trigonal Cd3Zn3Se2Te4 [P3m1], uniaxial strain ε = +3% along [1-100] by DFT-PBE -> mean transverse strain ε_trans -0.871 %
In4SSe5, atomically thin sheet by rVV10 -> computed direct band gap 0.403 eV
tetragonal BaTiO3 [P4mm], uniaxial strain ε = +1% along [100] by GW (G0W0 from PBE) -> computed band-gap energy 3.33 eV [experimental value: BaTiO3 (P4mm): band gap 3.2 eV (undoped)]
tetragonal KBaTi2O6 [P4/mmm] by DFT (LDA) -> formation energy from the elements -3.09 eV/atom
tetragonal CoNiAl2 [P4/mmm], +3% (001) biaxial strain by PET-OMat-S (machine-learned potential) -> atomic volume 12.1 Å³ per atom
GeHf2N4 [P21/m] by MACE-MPA-0 (machine-learned potential) -> lowest optical phonon frequency at Γ (imaginary shown as negative) 73.51 1/cm
tetragonal MoGeSi [I4mm], -1% (001) biaxial strain by DFT (LDA) -> near-Fermi-level density of states (DOS, window half-width ≈ 0.2 eV) 0.147 states/eV per atom
monoclinic Cd5S2Se3 [C2/m] by DFT-PBEsol (remark: doubtful) -> near-Fermi-level density of states (DOS, window half-width ≈ 0.2 eV) 0.124 states/eV per atom
tetragonal BaPbZr2O6 [P4/mmm] by DFT (LDA) -> computed band-gap energy 3.28 eV
cubic Cu2NiSn [F-43m] by DFT-PBEsol -> near-Fermi-level density of states (DOS, window half-width ≈ 0.2 eV) 0.395 states/eV per atom, ⟨vF⟩ 8.266 10⁵ m/s
orthorhombic TaNbC2 [Pmm2] by DFT-PBEsol -> mass density 10.92 g cm⁻³, mean NN distance 2.253 Å, lattice parameter a 2.857 Å, b-axis length 3.026 Å, cell length c 5.240 Å, C-site bond length averaged over the 6 nearest neighbours 2.257 Å
tetragonal CoIr [P4/mmm] by PW91 -> near-Fermi-level density of states (DOS, window half-width ≈ 0.4 eV) 1.379 states/eV per atom, spin polarisation in the vicinity of the Fermi level -6.72 %, maximum local spin moment 0.947 μB